Q: What does HSE06 give for an ordinary Si-N bond near the interface of Si$_3$N$_4$ with Si(001) (1.7 Å into the amorphous Si3N4 from interface 2, total charge 0, reaction: among the atoms of Si-N + H2, a step that breaks H-H and forms Si-H and N-H) (remark: one path at one site in one model; a more direct path may be much lower; not checked against measurements)?
A: The apparent activation energy relative to the separated neutral site and gas-phase H$_2$ is 3.26 eV.

Task: estimate the r²SCAN+rVV10 result for near-interface O vacancy in Al$_2$O$_3$/Al$_{0.25}$Ga$_{0.75}$N(0001) (1.1 Å into the amorphous Al2O3 from interface 1, the Ga face, (0001), of Al0.25Ga0.75N against Al2O3, total charge 0, reaction: the O vacancy + H2 → 2 H on its cations) (remark: one path at one site in one model; a doubtful saddle; no saddle lies above both ends; not checked against measurements).
Answer: apparent activation energy relative to the separated neutral site and gas-phase H$_2$ 0.96 eV

Task: estimate the RPBE result for V_O defect in the interface region of a-Hf$_{0.5}$Zr$_{0.5}$O$_2$ on a-SiO$_2$ (1.2 Å into the amorphous Hf0.5Zr0.5O2 from interface 1, total charge 0, reaction: the O vacancy + H2 → 2 H on its cations) (remark: one path at one site in one model; the H2 is bound to the site; not checked against measurements).
Answer: apparent activation energy relative to the separated neutral site and gas-phase H$_2$ 1.02 eV and energy of the final state with respect to the neutral site plus free H$_2$ -0.73 eV

Q: What does r2SCAN give for a regular Zn-O bond near the interface of amorphous Al2O3 on amorphous In3GaZn2O8 (0.6 Å into the amorphous In3GaZn2O8 from interface 2, total charge 0, reaction: Zn-O + H2 → Zn-H + H-O) (remark: one path at one site in one model; may include a change elsewhere in the stack; the top is that of the reactants' approach, before the bond breaks; not checked against measurements)?
A: The apparent activation energy relative to the separated neutral site and gas-phase H$_2$ is 1.79 eV.

Q: What does r²SCAN+rVV10 give for V_O defect in the interface region of a-Y$_2$O$_3$ on a-SiO$_2$ (0.7 Å into the amorphous Y2O3 from interface 1, total charge 0, reaction: the O vacancy + H2 → 2 H on its cations) (remark: one path at one site in one model; the H2 is bound to the site; not checked against measurements)?
A: The apparent activation energy relative to the separated neutral site and gas-phase H$_2$ is 0.72 eV and the energy of the final state with respect to the neutral site plus free H$_2$ is -0.50 eV.